Calculated properties

Task: estimate the HSE06+D3(BJ) result for an O dangling bond (backed by one Si) near the interface of amorphous SiO2 on monolayer MoS2 (3.4 Å into the amorphous SiO2 from interface 2) (remark: one site in one model; shallow levels aren't counted).
Answer: stable charge q (E_F at the ML MoS2 VBM) 0.00 e and most stable charge state for E_F at the CBM of single-layer MoS2 -1 e